Calculations on MnCo2Al [Fm-3m] with LDA yield a DOS within ~0.4 eV of EF of 0.794 states/eV per atom, a spin polarization near the Fermi level of 68.38 % and a maximum site-projected spin moment of 2.544 Bohr magnetons. With optB88-vdW, we obtain for SrZn2Al6 [P4/mmm] (remark: doubtful) a DOS within ~0.4 eV of EF of 0.411 states/eV per atom. With HSE06, we obtain for a neutral Y vacancy in LaY2Fe9 [R-3m] (36-atom cell) a DOS within ~0.4 eV of EF of 0.553 states/eV per atom, a spin polarization near the Fermi level of -50.74 %, a M_tot per cell of 62.92 Bohr magnetons and a maximum site-projected spin moment of 2.893 Bohr magnetons. With HSE06, we obtain for a neutral V_Zr center (13-fold site) in Zr4AgZn [P4/mmm] (24-atom supercell) a DOS within ~0.4 eV of EF of 0.599 states/eV per atom. With PBEsol, we obtain for Pd4Ni2Si7Ge [Cm] a DOS within ~0.4 eV of EF of 0.316 states/eV per atom. Calculations on MgNb2C [Cm] with vdW-DF3-opt2 (remark: doubtful: the average over energy may be far from the value at the Fermi level itself, and can even change the other way) yield a DOS within ~0.4 eV of EF of 0.626 states/eV per atom. Calculations on SrPd2Ga [R-3m] with r2SCAN yield a DOS within ~0.4 eV of EF of 0.389 states/eV per atom. Calculations on V4Cr2Mn3 [P-3m1] with HSE06 yield a DOS within ~0.4 eV of EF of 0.420 states/eV per atom. With r²SCAN+rVV10, we obtain for a Ga_Sn center (site 1 of 2) in SnGe3Si [R3m] (on 1 of 6 sublattice sites) a DOS within ~0.4 eV of EF of 0.092 states/eV per atom. With vdW-DF2, we obtain for MoCu4Ni3 [Pmm2] a DOS within ~0.4 eV of EF of 1.032 states/eV per atom. With HSEsol, we obtain for a Hf_Nb center (14-fold site) in Nb3N [Pnma] (on 1 of 24 sublattice sites) a DOS within ~0.4 eV of EF of 0.365 states/eV per atom. Calculations on a neutral V_Zn center (12-fold site) in ScCu2Zn10 [P-1] (26-atom supercell) with HSE03 yield a DOS within ~0.4 eV of EF of 0.337 states/eV per atom. Calculations on a neutral Ni vacancy (12-fold site) in VNi5In [P4/mmm] (28-atom cell) with HSE06 yield a DOS within ~0.4 eV of EF of 0.431 states/eV per atom. Calculations on Pb substituting for Sn in L12 Pt3Sn [Pm-3m] (1 in 8) with PBEsol yield a DOS within ~0.4 eV of EF of 0.343 states/eV per atom. With optB88-vdW, we obtain for a neutral V_Sb center in La2YSb2 [P4/mbm] (30-atom supercell) a DOS within ~0.4 eV of EF of 1.067 states/eV per atom. Calculations on BaIn4Ga3 [P4/mmm] with r²SCAN+SOC yield a DOS within ~0.4 eV of EF of 0.308 states/eV per atom. With PBEsol, we obtain for a neutral Ag-on-Cu antisite in Ag8CuIn3 [P3m1] (48-atom cell) (remark: doubtful) a DOS within ~0.4 eV of EF of 0.281 states/eV per atom. With rev-vdW-DF2, we obtain for a neutral Ta_i center in TaSnPt2Se8 [Pm] (24-atom supercell) a DOS within ~0.4 eV of EF of 0.372 states/eV per atom. Calculations on Ba6Zn3InGe4 [C2] with LDA yield a DOS within ~0.4 eV of EF of 0.596 states/eV per atom. Calculations on a Sn_Si center in Ti3SiN2 [P63/mmc] (on 1 of 8 sublattice sites) with PBEsol yield a DOS within ~0.4 eV of EF of 0.404 states/eV per atom. With r²SCAN+rVV10, we obtain for an As_S center in Zr3SSe4Te [P3m1] (on 1 of 4 sublattice sites) (remark: doubtful: the average over energy may be far from the value at the Fermi level itself, and can even change the other way) a DOS within ~0.4 eV of EF of 0.125 states/eV per atom. Calculations on CaNi2In2 [I4/mmm] with r2SCAN yield a DOS within ~0.4 eV of EF of 0.610 states/eV per atom. With r²SCAN+SOC, we obtain for a Bi_Pd center (4-fold site) in Co3Pd2CuSe8 [R3m] (on 1 of 4 sublattice sites) a DOS within ~0.4 eV of EF of 0.397 states/eV per atom. Calculations on Sc6Cu5Zn [Cmmm] with PBEsol yield a DOS within ~0.4 eV of EF of 0.848 states/eV per atom.